DFT results

Q: What does PET-MAD-S 1.6 (machine-learned potential) give for SrGeF₆ (R3̄)?
A: The second-order elastic constant C11 is 19.87 GPa, the second-order elastic constant C12 is -3.16 GPa, the second-order elastic constant C13 is 8.68 GPa, the second-order elastic constant C33 is 35.64 GPa and the second-order elastic constant C44 is 19.31 GPa.

Q: What does DFT-r2SCAN give for La₂Ni₂Al (Immm) (remark: without LO-TO splitting)?
A: The top zone-centre optical mode is 270 cm-1.

Q: What does DFT-PBEsol give for RbCdClBr2 (P21/m) (+1.5% biaxial strain in the (001) plane) (remark: without LO-TO splitting)?
A: The top zone-centre optical mode is 254 cm-1.

Task: estimate the DFT-r2SCAN result for MgLaAgP₂ (P3m1) (remark: without LO-TO splitting).
Answer: top zone-centre optical mode 310 cm-1

Task: estimate the DFT-r2SCAN result for Pt₄Si₃Ge (Pm).
Answer: a-axis lattice constant 5.667 Å, lattice parameter b 3.625 Å, lattice parameter c 6.008 Å, ρ_calc 12.61 g/cm3, ⟨dNN⟩ 2.424 Å and β (conventional cell) 90.19 deg

Q: What does DFT (LDA) give for CsInH4 (F-43m)?
A: The bulk modulus K is 12 GPa.

Task: estimate the DFT-PBEsol result for BeZnSi2Sb3P (P1).
Answer: longitudinal wave speed cL in a polycrystal 5.076 km s⁻¹, S-wave velocity of the polycrystalline material 2.951 km s⁻¹ and elastic-constant Debye temperature TD 341.4 K

Task: estimate the r²SCAN+rVV10 result for CrTaAs₂ (P3̄m1).
Answer: formation enthalpy -0.45 eV atom⁻¹